DFT results

gaseous AlH2(NH2), name: amidodihydridoaluminium
functional: ωB97M-V//ωB97X-D3(BJ)
remark: not checked against measurements; the ion is at best metastable
EA (adiabatic): -0.28 eV
anion vertical detachment energy: 0.38 eV